Formula, Space group, Theory, Result
SrMg2Cu9, P63/mmc, r2SCAN meta-GGA, ρ_calc 6.63 g/cm³; energy relative to competing phases 3 meV per atom; atomisation energy per atom 3.44 eV per atom; N(EF) 0.36 per eV per atom
Rb₂Sb₄Zn₅, Cmcm, r2SCAN meta-GGA, ρ_calc 5.56 g/cm³; energy relative to competing phases -1 meV per atom; atomisation energy per atom 2.04 eV per atom
BiGeTb, Cmcm, r2SCAN+rVV10, ρ_calc 9.67 g/cm³; energy relative to competing phases 62 meV per atom; N(EF) 0.31 per eV per atom
Al₄Fe₃Mn₂, I4/mmm, r2SCAN meta-GGA, ρ_calc 5.50 g/cm³; energy relative to competing phases 55 meV per atom; atomisation energy per atom 4.09 eV per atom; N(EF) 0.55 per eV per atom
Sr2MgTeO6, I4/m, r2SCAN meta-GGA, ρ_calc 5.67 g/cm³; energy relative to competing phases -64 meV per atom; atomisation energy per atom 5.01 eV per atom
BaS₄SiSr, Pnma, r2SCAN meta-GGA, ρ_calc 3.61 g/cm³; energy relative to competing phases 27 meV per atom; atomisation energy per atom 4.75 eV per atom
Ba₄Sr₃Zn, Cm, r2SCAN+rVV10, ρ_calc 3.34 g/cm³; atomisation energy per atom 2.07 eV per atom
GaH₅Sr, Pnma, r2SCAN meta-GGA, ρ_calc 3.06 g/cm³; energy relative to competing phases 24 meV per atom; atomisation energy per atom 2.63 eV per atom
Y3U2O10, C2/m, r2SCAN+U, ρ_calc 7.94 g/cm³; energy relative to competing phases 11 meV per atom
trigonal F₆GeRb₂, -, r2SCAN meta-GGA, ρ_calc 4.23 g/cm³; energy relative to competing phases -64 meV per atom; atomisation energy per atom 4.19 eV per atom
InSbS4, P2/m, rev-vdW-DF2, ρ_calc 4.41 g/cm³; energy relative to competing phases 96 meV per atom
CrFO₄Y, P2₁/c, r2SCAN meta-GGA, ρ_calc 4.05 g/cm³; energy relative to competing phases 8 meV per atom; atomisation energy per atom 5.70 eV per atom
CuPd₂, I4/mmm, r2SCAN meta-GGA, ρ_calc 11.07 g/cm³; energy relative to competing phases 0 meV per atom; atomisation energy per atom 4.11 eV per atom; N(EF) 0.96 per eV per atom
RuTe₂Th₃, P4/mmm, r2SCAN+rVV10, ρ_calc 10.99 g/cm³; energy relative to competing phases 263 meV per atom; atomisation energy per atom 5.95 eV per atom; N(EF) 0.90 per eV per atom
beta-O₈Pb₃V₂, -, r2SCAN meta-GGA, ρ_calc 7.01 g/cm³; energy relative to competing phases -4 meV per atom; atomisation energy per atom 5.19 eV per atom
As₂₆Ga₂₇N, P1, r2SCAN meta-GGA, ρ_calc 5.33 g/cm³; energy relative to competing phases 28 meV per atom; atomisation energy per atom 3.32 eV per atom